First-principles data

[SevenNet-l3i5 (machine-learned potential)] Cd2HgSSe2 (space group I-4m2, tetragonal) (remark: without LO-TO splitting): top zone-centre optical mode = 232 cm^-1